LAK on r2SCAN geometries run on amorphous InGaZnO4 (cooled at 270 K/ps), O atom (bonded to 1 In and 3 Zn; 3.04 Å from the defect) at interstitial H (charge +1; as a hydroxyl; nearest metals Ga at 2.4 Å, Zn at 2.4 Å, Zn at 2.6 Å, Zn at 2.9 Å and Zn at 3.2 Å) (remark: such values missed their lab check; a learned potential made the glass) finished: ¹⁷O QCC (C_Q) = 1.07 MHz